Computed values

formula  space group  method  density ρ [g/cc]  energy above the convex hull of competing phases [meV/atom]  electronic DOS g(E_F) [per eV per atom]
Nb2Cr2C3  C2/m  r²SCAN  7.08  5  0.36